r²SCAN gives aluminum nitride (#186) (wurtzite, (0001)[1-100] shear at a fixed hydrostatic pressure of 8 GPa, other stress components relaxed, stress and strain relative to the hydrostatic state) an enthalpy per atom relative to the unsheared state at a shear strain of 21% of 151.7 meV/atom, an enthalpy per atom relative to the unsheared state at a shear strain of 24.5% of 196.9 meV/atom, an enthalpy per atom relative to the unsheared state at a shear strain of 28% of 243.6 meV/atom and an enthalpy per atom relative to the unsheared state at a shear strain of 31.5% of 288.9 meV/atom. r²SCAN-D4//ωB97X-D3(BJ) predicts that gaseous Te(OH)2 (name: dihydroxotellurium) (remark: not checked against measurements) has a vertical ionization energy of 8.45 eV, an adiabatic ionization energy of 8.21 eV, an adiabatic electron affinity (EA_a) of 1.15 eV and a vertical electron detachment energy of the anion of 2.45 eV. binary-encounter-Bethe (BEB) theory on Hartree-Fock orbitals with an ωB97M-V threshold predicts that gaseous TeCl(NMe2) (name: chloro(dimethylamido)tellurium) (remark: not checked against measurements) has a total ionization cross section at an incident electron energy of 10 eV of 0.513 Å², a total ionization cross section at an incident electron energy of 12 eV of 1.28 Å², a total ionization cross section at an incident electron energy of 15 eV of 3.05 Å², a total ionization cross section at an incident electron energy of 20 eV of 6.49 Å², a total ionization cross section at an incident electron energy of 30 eV of 11.3 Å² and a total ionization cross section at an incident electron energy of 50 eV of 14.9 Å². r²SCAN+rVV10 gives S at the coincidence interface of Cu(111) with two sheets of graphene (interfacial area of 0.66 nm² per solute, 12:13 surface-cell matching, rotated 16.1°, strains of -1.5% and -1.5% applied to the graphene) (remark: not checked against measurements; an idealized interface, with no sites tried inside the graphene) a free-surface segregation energy from a substitutional site in bulk Cu (negative if bound) (solute on the graphene fracture surface) of 2.03 eV. DD-r²SCAN predicts that the Rh interstitial (Rh_i) in monoclinic hafnium oxide (total magnetic moment 1 μB for q = 0 and 0 μB for q = -1) (remark: one charge is never the lowest (negative U)) has a (-1/0) thermodynamic transition level above the valence band edge of 4.66 eV and a (-1/0) thermodynamic transition level below the conduction band edge of 1.92 eV. r²SCAN gives interstitial Si (Si_i) in dizirconium silicide (#140) (in an interstitial hole (non-split), lowest formation energy among the sites found) an Ω_rel (supercell size: 96 sites) of 22.2 Å³. ωB97M-V//ωB97X-D3(BJ) predicts that the splitting of SnCl(g) into atomic tin and atomic chlorine (remark: not checked against measurements; an atom's spin-orbit lowering may be too small) has a bond dissociation energy D_0 of 3.88 eV. CCSD(T)//ωB97X-D3(BJ) gives the gas-phase dissociation GeH3(OMe) → GeH3 + OCH3 (remark: not checked against measurements) a bond dissociation energy D_0 of 3.78 eV. a collision-limit estimate on CCSD(T)//PBE0-D3(BJ) predicts that the gas-phase reaction WOF4(PH3) → WOF4 + PH3 (remark: not checked against measurements) has a log10 k_∞ (s⁻¹), upper bound, 200 °C of 11.2, a log10 k_∞ (s⁻¹), upper bound, 300 °C of 12.0 and a log10 k_∞ (s⁻¹), upper bound, 400 °C of 12.6. transition-state theory on rev-vdW-DF2//r²SCAN+rVV10 gives the reaction Si4H10(g) → Si2H5* + Si2H5* (dissociative adsorption) at the two atoms of one dimer (bare Si and bare Si) on otherwise H-terminated Si(001)-(2×1) (2.36 nm² supercell) (remark: r2SCAN+rVV10 missed its lab check on barriers; a lower path may exist) a log10 of the number of barrier crossings per second per free site from the gas at 1 Torr, 400 °C of -1.0, a log10 of the number of barrier crossings per second per free site from the gas at 1 Torr, 600 °C of -0.6, a log10 of the number of barrier crossings per second per free site from the gas at 1 Torr, 800 °C of -0.3, a log10 of the number of barrier crossings per second per free site from the gas at 1 Torr, 1000 °C of -0.1, a base-10 logarithm of the rate constant (s⁻¹) at 400 °C, with the adsorbed state as the initial state of 7.0 and a base-10 logarithm of the rate constant (s⁻¹) at 600 °C, with the adsorbed state as the initial state of 8.6. r²SCAN gives Ni at a substitutional site (Ni_W) in tungsten (remark: the same calculation in PBEsol missed its lab check) a diagonal component of the isotropic elastic dipole tensor, P_11 = P_22 = P_33 (positive for lattice expansion) of -8.0 eV. r²SCAN with HSE06 band edges gives As incorporated on the Ta sublattice (As_Ta) in orthorhombic tantalum(V) nitride (occupying 8f with 6 N neighbours averaging 2.09 Å, pure elements as chemical-potential references) (remark: a lower state may be missing; not checked against measurements) a ΔH_f (E_F = E_VBM + E_g/2) of 5.96 eV and a most stable charge state with the Fermi level at midgap of 0.00 e.